{"formula": "SiC", "sg": "P3m1, #156", "xc": "PBE", "ΔE relative to P63mc [meV per atom]": 0.97}
{"formula": "MoN", "sg": "I4/mmm", "xc": "r²SCAN+rVV10", "remark": "doubtful: it includes the strain energy of another functional's geometry", "ΔE relative to P63mc [meV per atom]": 263.0}